{"formula": "HfZr2TiN4", "sg": "Pmm2, orthorhombic", "case": "Pmm2 chemical order, 46% hetero-pairs", "xc": "GGA-PBE", "remark": "doubtful", "total energy with respect to the Pmm2 configuration with 62% unlike-atom pairs [meV per atom]": -10.12}